DFT results

aqueous cleavage of the Si-O bond of C8H24O4Si4 (SMILES C[Si]1(C)O[Si](C)(C)O[Si:1](C)(C)[O:2][Si](C)(C)O1, between its mapped atoms) by acid hydrolysis with H3O⁺, explicit solvation by 3 further H2O, 1 mol dm⁻³ etchant, by an associative mechanism / PBE0-D3(BJ)/SMD//B3LYP-D4 (remark: this method missed its lab check; the change with temperature is unreliable; probably too high, as the hydronium must stay beside the bond) / log10 of the Eyring rate constant per bond (s⁻¹) at 80 °C and 1 M etchant -3.5 / log10 of the Eyring rate constant per bond (s⁻¹) at 160 °C and 1 M etchant -2.5
the aqueous cleavage of the Si-C bond of Si(OH)3-CH2Cl (a cluster model of a low-k film, as made or after a plasma) by water, 3 further explicit waters, in pure water, associative path / PBE0-D3(BJ)/SMD//B3LYP-D4 (remark: this method missed its lab check; the change with temperature is unreliable) / log10 of the Eyring rate constant per bond (s⁻¹) in pure water at 80 °C -13.0 / log10 of the Eyring rate constant per bond (s⁻¹) in pure water at 160 °C -10.0
aqueous cleavage of the Si-O bond of SiH2(SiH3)-OH (a cluster model of silicon) by HF2⁻, explicit solvation by 3 further H2O, 1 mol dm⁻³ etchant, by an associative mechanism / PBE0-D3(BJ)/SMD//B3LYP-D4 (remark: this method missed its lab check; the change with temperature is unreliable) / log10 of the Eyring rate constant per bond (s⁻¹) at 80 °C and 1 M etchant 2.8
Ga-O bond-breaking step in wet etching of Ga₂O₃ (modeled by the Ga(OH)₂(H₂O)-OGa(OH)₂(H₂O) cluster) by liquid water, microsolvated by 3 additional waters, hydrolysis in pure water / LC-ωPBE-D3(BJ)/SMD//B3LYP-D4 (remark: this method missed its lab check; the change with temperature is unreliable; the metal has fewer neighbors than in many solids, so may react far more easily than its film; the metal may hold too few waters; ωB97M-V's barriers on metals are below measured ones; forms with a further bridge, which can be much lower, were left out) / log10 of the Eyring rate constant per bond (s⁻¹) in pure water at 80 °C 6.7 / log10 of the Eyring rate constant per bond (s⁻¹) in pure water at 160 °C 5.8
aqueous cleavage of the Si-F bond of Si(OSiH3)3-F (a cluster model of fluorinated SiO2) by acid hydrolysis with H3O⁺, explicit solvation by 3 further H2O, 1 mol dm⁻³ etchant, by an associative mechanism / r²SCAN-D4/SMD//B3LYP-D4 (remark: this method missed its lab check; the change with temperature is unreliable; probably too high, as the hydronium must stay beside the bond) / log10 of the Eyring rate constant per bond (s⁻¹) at 80 °C and 1 M etchant -4.2 / log10 of the Eyring rate constant per bond (s⁻¹) at 160 °C and 1 M etchant -3.0
Si–Si bond rupture in aqueous medium with HF as the etching species (silicon represented by the cluster Si(SiH₃)₂(OH)–SiH₃), explicit solvation by 6 further H2O, 1 mol dm⁻³ etchant, by an associative mechanism / r²SCAN-D4/SMD//B3LYP-D4 (remark: this method missed its lab check; the change with temperature is unreliable) / log10 of the Eyring rate constant per bond (s⁻¹) at 80 °C and 1 M etchant -2.6
the aqueous cleavage of the Hf-O bond of Hf(OH)3-OY(OH)2(H2O) (a cluster model of doped or mixed HfO2) by HF, 3 further explicit waters, etchant at 1 mol/L, a path on which the metal first binds the new group / ωB97M-V/C-PCM//B3LYP-D4 (remark: this method missed its lab check; the change with temperature is unreliable; the metal has fewer neighbors than in many solids, so may react far more easily than its film; the metal may hold too few waters; ωB97M-V's barriers on metals are below measured ones; forms with a further bridge, which can be much lower, were left out) / log10 of the Eyring rate constant per bond (s⁻¹) at 80 °C and 1 M etchant 2.6
Si-H bond oxidation by HOCl in aqueous solution (Si cluster model SiH(SiH₃)₂-H), one-step oxidation pathway at c_etchant = 1 M, model with 3 additional explicit H₂O / LC-ωPBE-D3(BJ)/SMD//B3LYP-D4 (remark: this method missed its lab check; the change with temperature is unreliable; B3LYP-D4 and ωB97M-V disagree, so the saddle may be misplaced) / log10 of the Eyring rate constant per bond (s⁻¹) at 80 °C and 1 M etchant -14.0
aqueous-phase Cl₂ oxidation of the SiH(SiH₃)₂-SiH₃ cluster model of Si at its Si-Si bond, one-step oxidation pathway at c_etchant = 1 M, model with 3 additional explicit H₂O / r²SCAN-D4/SMD//B3LYP-D4 (remark: this method missed its lab check; the change with temperature is unreliable) / log10 of the Eyring rate constant per bond (s⁻¹) at 80 °C and 1 M etchant 1.7
Ge-Si bond-breaking step in wet etching of SiGe (modeled by the Ge(SiH₃)₂(OH)-SiH₃ cluster) by liquid water, 3 additional explicit water molecules, pure water, direct pathway without an adduct / LC-ωPBE-D3(BJ)/SMD//B3LYP-D4 (remark: this method missed its lab check; the change with temperature is unreliable; ωB97M-V's barriers for Ge and SiGe are far above those from measured etch rates) / log10 of the Eyring rate constant per bond (s⁻¹) in pure water at 80 °C -14.3 / log10 of the Eyring rate constant per bond (s⁻¹) in pure water at 160 °C -10.7
reaction in water in which ethaneperoxoic acid oxidizes the germanium cluster model GeH₂(GeH₃)-H at its Ge–H bond, one-step oxidation pathway at c_etchant = 1 M, model with 3 additional explicit H₂O / ωB97M-V/C-PCM//B3LYP-D4 (remark: this method missed its lab check; the change with temperature is unreliable; B3LYP-D4 and ωB97M-V disagree, so the saddle may be misplaced; probably too high, as this functional overestimates saddles with a long O-O bond; ωB97M-V's barriers for Ge and SiGe are far above those from measured etch rates) / log10 of the Eyring rate constant per bond (s⁻¹) at 80 °C and 1 M etchant -10.0
aqueous cleavage of the Ge-Ge bond of GeH3-GeH3 (a cluster model of germanium) by OH⁻, direct reaction in 1 M etchant without forming an adduct, 3 extra explicit solvent waters / PBE0-D3(BJ)/SMD//B3LYP-D4 (remark: this method missed its lab check; the change with temperature is unreliable; ωB97M-V's barriers for Ge and SiGe are far above those from measured etch rates) / log10 of the Eyring rate constant per bond (s⁻¹) at 80 °C and 1 M etchant -3.5
the aqueous cleavage of the Si-H bond of SiH(SiH3)2-H (a cluster model of silicon) by HF2⁻ with NH4⁺, 3 further explicit waters, etchant at 1 mol/L, its parts already together, associative path / r²SCAN-D4/SMD//B3LYP-D4 (remark: this method missed its lab check; the change with temperature is unreliable) / log10 of the pseudo-first-order Eyring rate constant per bond in s⁻¹ at 80 °C and 1 mol/L preassociated etchant 0.4
HF₂⁻-induced Si–C bond scission in Si(OH)₃–CH₃ (low-k OSG cluster model) in aqueous solution, explicit solvation by 3 further H2O, 1 mol dm⁻³ etchant, by an associative mechanism / DLPNO-CCSD(T)/CBS//B3LYP-D4 plus ωB97M-V/SMD solvation (remark: this method missed its lab check; the change with temperature is unreliable; B3LYP-D4 and ωB97M-V disagree, so the saddle may be misplaced) / log10 of the Eyring rate constant per bond (s⁻¹) at 80 °C and 1 M etchant -11.6
aq. Cl₂ oxidation of In(OH)₂(H₂O)-PH₂ (In-P bond, InP cluster model), explicit solvation by 3 extra waters, 1 molar etchant, oxidation in more than one elementary step / r²SCAN-D4/SMD//B3LYP-D4 (remark: this method missed its lab check; the change with temperature is unreliable; rough, as its top isn't a saddle; the metal has fewer neighbors than in many solids, so may react far more easily than its film; the metal may hold too few waters; ωB97M-V's barriers on metals are below measured ones) / log10 of the Eyring rate constant per bond (s⁻¹) at 80 °C and 1 M etchant 9.6
Si–O bond rupture in Si(OH)₃-OH on reaction with HF in aqueous medium, no further explicit waters, etchant at 1 mol/L, associative path / r²SCAN-D4/SMD//B3LYP-D4 (remark: this method missed its lab check; the change with temperature is unreliable) / log10 of the Eyring rate constant per bond (s⁻¹) at 80 °C and 1 M etchant -1.2